First-principles data

crystal  space group  case  functional  remark  result
product complex of the gas-phase protolysis Rh(EtCp)(chd) + HBr → Rh(chd)Br + EtCpH  -  singlet; EtCpH: 1-ethylcyclopentadiene, chd: 1,3-cyclohexadiene  r²SCAN-D4//ωB97X-D3(BJ)  not checked against measurements  ΔH_298 with respect to the isolated reactants -50.1 kJ mol⁻¹
interstitial H near the interface of Hf0.5Zr0.5O2/SiO2 on Si(001)  -  0.7 Å into the amorphous SiO2 from interface 2, the first interface of SiO2 with Hf0.5Zr0.5O2, bonded to 1 O at charge +1, bonded to 1 Hf at charge -1  HSE06  one site in one model; one charge is only metastable; the H stays a proton, with its electrons on the stack's own atoms; this method missed its lab check; includes rebonding  ΔQ (+1/0) 10.7 amu^½ Å
exchange reaction ReF₆(g) + AlI₃(g) → ReF₅I(g) + AlFI₂(g)  -  -  r²SCAN-D4//ωB97X-D3(BJ)  not checked against measurements; strong spin-orbit coupling is left out  ΔH≠ at T = 298 K, doublet spin surface, step 2 of 2, relative to separated reactants -25.8 kJ mol⁻¹
clean wz-ZnO(10-10) surface  -  ordered monolayer of the phosphonic acid C11H25O3P (R-PO(OH)2 → RPO3H* + H*, R = undecyl, H* on a surface anion), 2.98 molecules per nm², 1 per cell  BEEF-vdW on rev-vdW-DF2 geometries  this kind of calculation missed its lab check; such changes were mostly too negative  coating-induced work function change Δφ from the vacuum level shift under flat-band conditions -0.48 eV
H_i near the interfaces of HfO₂ with a SiO₂ interlayer on Si(001)  -  1.3 Å into the amorphous SiO2 from interface 1, the upper (001) face of Si against SiO2, bonded to 1 Si at charge +1, bonded to 1 Si at charge -1, Fermi level at the VBM of Si, against H2 molecules  HISS  one site in one model; its rebonding leaves an atom further out short of a bond; not converged with the cell's size; not checked against measurements  E_form(q = +1) 0.79 eV
surface-hydroxylated m-HfO₂(-111) (2.3 OH_t and 2.3 OH_br per nm²)  -  N atom (bonded to 2 C and Mo, and to Hf of the surface; one of 2 alike) of intact adsorbed Mo(NtBu)2(NMe2)2, coverage 0.57 per nm²  PBEsol ΔSCF on r²SCAN+rVV10 geometries  its lab check passed, but had no case like this  EB(N 1s) (adsorbate-free surface E_vac = 0, calibrated to one experimental line) 402.98 eV
a-InZnO (In:Zn = 1:1)  -  O atom (bonded to 3 In; 2.97 Å from the defect) at interstitial H (charge -1; as H on metal; nearest metals In at 1.8 Å, In at 2.7 Å, Zn at 2.9 Å, In at 2.9 Å and Zn at 3.5 Å)  r2SCAN  such values missed their lab check; a learned potential made the glass; the structure isn't a minimum in HSE06; usually not the lowest form at this charge  ¹⁷O C_Q 4.32 MHz; electric-field-gradient (EFG) asymmetry η 0.77
clean Al(111)  -  band of the antisymmetric deformation of CH3 bonded to Si (6 modes per cell) at the reacting site after the step SiMe3(NMe2) → SiMe3* + NMe2*, 1.1 nm² cell  PBEsol  such values missed their lab check in r2SCAN+rVV10; the product may have lower forms  mean harmonic wavenumber weighted by IR intensity 1371 cm^-1
rhombohedral diantimony tritelluride  R-3m, #166  Asᵢ defect, with the pure elements as reservoirs  HSE06  an unsure finite-size correction; a lower state may be missing; not checked against measurements  E_f(q = +3, EF = E_VBM) 1.41 eV
Si(111) with an on-top H monolayer (one per top Si) plus an additional 5.2 HF per nm²  -  recoil ejection of F from the surface, kick along the outward normal to the F atom, which has 1 F-Si bond to the surface and is outermost, 1.15 nm² cell at 0 K, one trajectory after a recoil of 8.741 eV  r²SCAN molecular dynamics  -  magnetization integrated over the atomic spheres of the F at 5.89 fs 0.00 Bohr magnetons; magnetization integrated over the atomic spheres of the F at 12.63 fs 0.00 Bohr magnetons; magnetization integrated over the atomic spheres of the F at 20.68 fs 0.00 Bohr magnetons; magnetization integrated over the atomic spheres of the F at 29.68 fs 0.36 Bohr magnetons; magnetization integrated over the atomic spheres of the F at 41.68 fs 0.49 Bohr magnetons; magnetization integrated over the atomic spheres of the F at 55.18 fs 0.55 Bohr magnetons
Zr on Ti's site in amorphous Ru50Ti50  -  mean over sites  r2SCAN  not checked against measurements; a learned potential made the glass; only 1 site gave a value  energy of substitution with Zr and Ti chemical potentials taken from the bulk elements 0.52 eV
wurtzite gallium mononitride  -  In_{Ga}–Fᵢ, charge 0, spin 1/2, about C1 symmetry  HSE06  this charge is never the stable one  total spin population on the F atoms 0.07 electrons; total spin population on the Ga atoms -0.01 electrons; total spin population on the In atoms 0.00 electrons; total spin population on the N atoms 0.94 electrons
4H-carborundum  -  defect pair of Mg substituting for Si and vanadium substituting for Si, 4H polytype, charge +1, spin 1, on the hexagonal site of Si and the quasi-cubic site of Si, about Cs symmetry, nucleus: V with 4 C at 1.82 to 1.97 Å, part of the defect, 3.82 Å from the atom with the most spin  DD-PBE0 on HSE06 geometries  not checked against measurements  ⁵¹V quadrupolar coupling constant 2.37 MHz
zinc blende gallium monophosphide  -  Pd_{Ga} defect, net spin 1 μB at charge -2 and 0 μB at charge -3  HISS  this method missed its lab check  (2-/3-) thermodynamic transition level above the valence band edge 2.35 eV; (2-/3-) thermodynamic transition level below the conduction band edge 0.19 eV
ruthenium monoaluminide  Pm-3m, #221  Sb_{Al} defect, rich limits set by the pure elements or spontaneous vacancies, ignoring other compounds  PBEsol on r²SCAN geometries  not checked against measurements  heat of solution of bulk antimony at the Ru-rich limit -0.41 eV; heat of solution of bulk antimony at the Al-rich limit 0.84 eV
the aqueous cleavage of the Si-Ge bond of SiH2(GeH3)-GeH3 (a cluster model of SiGe) by HF2⁻  -  6 further explicit waters, etchant at 1 mol/L, associative path  ωB97M-V/SMD//B3LYP-D4  this method missed its lab check  electronic energy of the product complex relative to the isolated reactants -92.9 kJ mol⁻¹
gas-phase reaction GaMe2(NiPr2) → GaHMe2 + iPrN=CMe2  -  -  transition-state theory on ωB97M(2)//PBE0-D3(BJ)  not checked against measurements  log10 of the HPL rate constant k∞ in s⁻¹ at 200 °C -2.4; log10 of the HPL rate constant k∞ in s⁻¹ at 300 °C 0.4; log10 of the HPL rate constant k∞ in s⁻¹ at 400 °C 2.4
gaseous BH(OEt)  -  name: ethoxohydridoboron  G0W0@ωB97X-D3(BJ)//ωB97X-D3(BJ)  not checked against measurements  electron binding energy of occupied level 13, numbered downward from the highest with degenerate levels taken together 21.4 eV; electron binding energy of occupied level 14, numbered downward from the highest with degenerate levels taken together 24.9 eV; electron binding energy of occupied level 15, numbered downward from the highest with degenerate levels taken together 32.3 eV
HfSiO4  I41/amd  F on O's site next to La on Hf's site, charge 0, Cs symmetry, local vibrational mode: the only one, mainly a stretch of Si-F, in a phonon gap  r2SCAN  its lab check passed, but had no case like this  ω_harm 784 cm^-1; harmonic vibrational frequency with silicon-30 substituted for silicon-28 at a site 1.64 Å from the defect's fluorine atom 776 cm^-1
hydroxylated hexagonal La2O3(0001), with 10.0 OH per nm²  -  surface O atom (bonded to 3 La, and to C of the adsorbate; 0.3 Å below the adsorbate-free surface's top heavy atom) beside intact adsorbed acetylacetone (enol), coverage 0.83 per nm²  r²SCAN ΔSCF on r²SCAN+rVV10 geometries  its lab check passed, but had no case like this; one of several forms of this termination; the surface is metastable, as it has a lower form; the substrate's O line converged slowly; at best metastable, as a reacted form is lower; a bond of the surface opens  initial-state term of ΔEB(O 1s) relative to the substrate line 0.97 eV
a-InZnO (In:Zn = 2:1)  -  O atom (bonded to 3 In and 2 Zn; 3.30 Å from the defect) at an O vacancy (charge +2; the missing O was bonded to 3 In and 1 Zn; nearest metals In at 2.0 Å, Zn at 2.4 Å, In at 2.5 Å, In at 2.6 Å and Zn at 3.2 Å)  HSE06 on r²SCAN geometries  such values missed their lab check; a learned potential made the glass  ¹⁷O C_Q -2.41 MHz
interstitial H near the HfO₂/In-terminated InP(001) interface  -  4.3 Å into the amorphous HfO2 from interface 1, the upper cation-terminated (001) face of InP against HfO2, bonded to 1 O at charge +1, bonded to 3 Hf at charge -1  HSE06  one site in one model; its depth differs with its charge  M_tot (spin) for charge state -1 0.00 Bohr magnetons; distance from the H atom to its nearest bonded neighbor, Hf, in the -1 charge state 2.175 Å; intrinsic atomic orbital charge, H atom, q = -1 -0.34 e
an α-In2Se3-type monolayer of GaInSe2Te (Se-Ga-Te-In-Se from the bottom)  -  the polar form is the one with its fourfold metal below, in a form with sixfold metals and the middle anion centred (AbCaB), on the polar form's lattice  HSE06 on r²SCAN+rVV10 geometries  not checked against measurements; rough, as the gap is nearly or fully closed  relative energy with respect to the polar structure 364.53 meV per 5-atom cell
alpha-aluminum(III) oxide  R-3c, #167  Mo_{Al} defect, charge 0, spin 3/2, about C3 symmetry, nucleus: O with 3 Al at 1.82 to 1.97 Å and 1 Mo at 2.03 Å, 2.03 Å from the atom with the most spin, mean of 3 alike  r²SCAN on HSE06 geometries  -  oxygen-17 quadrupole coupling constant (QCC) 2.09 MHz; atomic spin population (Voronoi partitioning) 0.107 electrons
Ru(0001)-(2×2) with 0.25 ML of O in hcp sites  -  Co atom (in C12H9Co2O6; bonded to 5 C) of reacted dicobalt hexacarbonyl tert-butylacetylene (split into C12H9Co2O6 (on O and Ru) and H (on Ru)), coverage 0.57 per nm²  RPBE ΔSCF on r²SCAN+rVV10 geometries  its lab check passed, but had no case like this; its calibration, in a metal, may not carry over; other products may be lower; less sure for a transition metal in a compound  Co 2p3/2 binding energy (referenced to the Fermi level, calibrated to one measured line) 779.17 eV
Cl adatom on the Se side of free-standing monolayer Janus 2H-MoSSe  -  -  HSE06  not checked against measurements  binding energy of the free neutral atom to the sheet (positive if bound) 0.68 eV
amorphous 2:1:2 indium-gallium-zinc oxide  -  Zn atom (bonded to 4 O at 1.90 to 2.10 Å), defect-free, quenched sample 5  LAK on r²SCAN geometries  such values missed their lab check; a learned potential made the glass  zinc-67 quadrupolar coupling C_Q 21.9 MHz
the reaction ZrCpCl3* + Al(CH3)3* → Al(CH3)3Cl* + ZrCpCl2* on Al-terminated D023-ZrAl3(110)  -  -  optB88-vdW//rev-vdW-DF2  the same calculation in rev-vdW-DF2 missed its lab check; only an estimate, as no saddle converged  barrier height from the separately adsorbed reactants 0.58 eV
interstitial O near the a-Al₂O₃/a-SiO₂ interface  -  0.9 Å into the amorphous Al2O3 from interface 2, bonded to 4 Al at charge +2, bonded to 4 Al at charge -2  TASK  one site in one model; shallow levels aren't counted; a charge that is stable in HSE06 wasn't tried in r2SCAN; the defect moves or rebonds away from this site  stable charge state at the a-Al₂O₃ VBM 0.00 e; thermodynamically stable charge state for EF at the a-Al₂O₃ CBM -2 e
splitting of surface-bound SiI₃CH₃ into surface-bound SiI₂CH₃ and one iodine adatom on the molybdenum/silicon-terminated (110) face of tetragonal MoSi₂  -  -  harmonic transition-state theory on rev-vdW-DF2  this method missed its lab check on barriers; the saddle has no imaginary mode on a rigid slab; the barrier may be too low, as DFT didn't follow the whole path; an earlier saddle may be higher  log₁₀ of the forward rate constant kf (s⁻¹) at 200 °C 9.8; log₁₀ of the forward rate constant kf (s⁻¹) at 300 °C 10.3; log₁₀ of the forward rate constant kf (s⁻¹) at 400 °C 10.7; log₁₀(k_−1/s⁻¹), reverse step, per site with θ = 1 for each reacting adsorbate, T = 300 °C 3.2; log10 of the reactive sticking coefficient at 300 °C 0.0
gaseous Ti(OMe)  -  name: methoxotitanium  binary-encounter-Bethe (BEB) theory on G0W0 levels//ωB97X-D3(BJ)  not checked against measurements; a ground state's spin is unsure  total ionization cross section at an incident electron energy of 50 eV 10.1 Å²; total ionization cross section at an incident electron energy of 70 eV 10.4 Å²; total ionization cross section at an incident electron energy of 100 eV 10.1 Å²; total ionization cross section at an incident electron energy of 200 eV 8.12 Å²; total ionization cross section at an incident electron energy of 500 eV 4.86 Å²; total ionization cross section at an incident electron energy of 1000 eV 2.97 Å²
Au on Si's site with added H near the interface of SiO2 on Si0.75Ge0.25(001) strained to Si  -  3.6 Å into the Si0.75Ge0.25 from interface 1  HISS  one site in one model; one charge is only metastable; not checked against measurements  Fermi level position above the Si₀.₇₅Ge₀.₂₅ VBM where the stable charge state changes between +1 and 0 -0.01 eV